First-principles data

ScWB3 (Cmcm)
functional: DFT-r2SCAN
bulk modulus: 263 GPa

orthorhombic CaF$_{6}$Ge$_{2}$ (Pnnm, no. 58)
functional: DFT-PBE
mean atomic volume: 25.0 Å^3/atom

hexagonal AsCaNa (P$\bar{6}$2m, no. 189)
functional: r2SCAN+rVV10
net magnetization: 0.00 μB per atom

Nb2Pb2C (P-3m1)
functional: DFT-r2SCAN
mean atomic volume: 20.6 Å^3/atom

tetragonal AgGdSb$_{2}$ (P4/nmm, no. 129)
functional: DFT-r2SCAN
mean atomic volume: 24.9 Å^3/atom

Eu(OH)Br2 (P21/m)
functional: the free ion's multiplets
effective magnetic moment of the free f ion at 300 K: 3.1 μ_B

orthorhombic Cu$_{6}$Te$_{7}$Tl$_{2}$ (Immm, no. 71)
functional: DFT-r2SCAN
mean atomic volume: 25.6 Å^3/atom

rhombohedral Rh$_{3}$ScSi$_{7}$ (R$\bar{3}$c, no. 167)
functional: DFT-r2SCAN
E$_{f}$: -0.66 eV atom⁻¹

tetragonal Ga$_{2}$NiS$_{4}$Zn (I$\bar{4}$, no. 82)
functional: DFT-r2SCAN
bulk modulus: 84 GPa

monoclinic B$_{2}$HgO$_{4}$ (C2/c, no. 15)
functional: DFT-r2SCAN
net magnetization: 0.00 μB per atom

tetragonal Li$_{2}$S$_{4}$SiSr (I$\bar{4}$2m, no. 121)
functional: DFT-r2SCAN
E$_{f}$: -1.58 eV atom⁻¹

Na3Fe2O5 (P21)
functional: r2SCAN+U
net magnetization: 0.00 μB per atom